1. extra oxygen atom in an interstitial position near the boundary between Al<sub>2</sub>O<sub>3</sub> (amorphous) and In<sub>2</sub>O<sub>3</sub>(001) (bixbyite), 2.7 Å into the amorphous Al2O3 from interface 2, bonded to 1 Al + 1 In + 1 O at charge +2, bonded to 3 Al at charge -2: HISS (remark: one site in one model; shallow levels aren't counted; the defect moves or rebonds away from this site; its depth differs with its charge) stable charge with the Fermi level at the VBM of bixbyite In2O3 2 e, stable charge with the Fermi level at the CBM of bixbyite In2O3 -2 e